{"formula": "PtTe", "sg": "R-3m", "case": "2D sheet, 2-layer", "xc": "DFT (r2SCAN)", "near-Fermi-level density of states (DOS, window half-width ≈ 0.2 eV) [states/eV per atom]": 0.455}
{"formula": "SnGeSe2", "sg": "P21/m", "case": "2D sheet, 3-layer", "xc": "rev-vdW-DF2", "nearest-neighbor distance averaged over all atoms [Å]": 2.642, "thickness excluding van der Waals radii [Å]": 14.16, "avg. interlayer spacing [Å]": 5.671}
{"formula": "Janus PtSSe", "sg": "P3m1", "case": "2D sheet, 1 ML", "xc": "PET-OMat-S (machine-learned potential)", "remark": "doubtful: it includes the strain energy of another functional's geometry", "E_form [eV/atom]": -0.4}
{"formula": "rutile titanium dioxide", "measured": "band gap = 3.02 eV (rutile)", "xc": "hybrid DFT (HSE06)", "calculated energy band gap [eV]": 3.4}